DFT results

1. 4H-SiC (P63mc), Se on C's site, 4H polytype, hexagonal (h) C site, charge +2, no free-carrier scattering, 1e20 defects/cm³, averaged over directions: HSE06 (partly with r2SCAN force constants) + T-matrix and Boltzmann transport (remark: the same calculation in r2SCAN missed its lab check on dopants that give free carriers; the defect's scattering is probably a little low) decrease in the lattice contribution to the thermal conductivity at room temperature 61 %, additional thermal resistivity at room temperature 3.3 m K/kW